Q: What does rVV10 give for a two-dimensional crystal of V2CdCl6 [C2/m, #12] (layer count 2) (remark: not the ground state)?
A: The largest atomic spin magnetic moment is 2.570 Bohr magnetons.

Q: What does LAK give for N at the O position (N_O) (6-fold site) in Rb2LaNb2O7Cl [P4/mmm, #123] (with 14.3% nitrogen) (remark: doubtful: differences from other cells or methods may come from unequal k-meshes, smearings or other settings)?
A: The largest atomic spin magnetic moment is 0.621 Bohr magnetons.

Q: What does SCAN+rVV10 give for Na5RuO4 [C2/m, #12]?
A: The largest atomic spin magnetic moment is 2.223 Bohr magnetons.

Q: What does DFT (LDA) give for ZnOsF6 [P3, #143]?
A: The largest atomic spin magnetic moment is 1.879 Bohr magnetons.

Task: estimate the DFT (LDA) result for neutral P on the Al site (P_Al) (next to 1 As and 3 P) in Ga3Al3P5As [P2, #3] (supercell size: 24 atoms).
Answer: largest atomic spin magnetic moment 0.004 Bohr magnetons

Q: What does DFT-HSE06 give for H2V2O5(100) [C2/m, #12] (6.0 Å thin film)?
A: The largest atomic spin magnetic moment is 0.842 Bohr magnetons.

Q: What does DFT-HSE06 give for Ba3Fe2ZnO9 [P-3m1, #164]?
A: The largest atomic spin magnetic moment is 3.144 Bohr magnetons.

Q: What does DFT-PBEsol give for KGdTe4(100) [P4/nbm, #125] (10.1 Å thin film)?
A: The largest atomic spin magnetic moment is 6.988 Bohr magnetons.